Computed values

orthorhombic Hg3ZnSeSTe2 (Amm2, orthorhombic)
functional: PBE0
enthalpy of mixing ΔH_mix from the Amm2 end members Hg3ZnSe2Te2 and Hg3ZnS2Te2: -3.121 meV per atom